First-principles data

Ge dangling bond with two Ge and one O back bonds near the Ge(001)/GeO2 interface (distance from interface 1 into the Ge: 0.8 Å) was studied in HSE06 (remark: one site in one model; this method failed its lab check on Si and SiC), where its ε(0/-1) − E_VBM, Ge equals 0.25 eV.